With r2SCAN+U, we obtain for LiCrV2O4 (No. 13) a ρ of 4.99 g/cm3.
With r²SCAN, we obtain for SrThO3 (No. 62) a formation enthalpy of -3.6 eV atom⁻¹.
Experiment gives KIO4 (I41/a) a formation enthalpy of -467.2 kJ/mol (298 K). With r²SCAN, we obtain for KIO4 (I41/a) a formation enthalpy of -0.8 eV atom⁻¹.
With r²SCAN, we obtain for NaNiS2 (No. 160) a maximum local magnetic moment of 0.87 μB, a J_s of 0.17 T, an unsigned degree of spin polarisation at E_F of 100 % and an E(lowest non-FM order) − E(FM) of 14 meV per magnetic atom.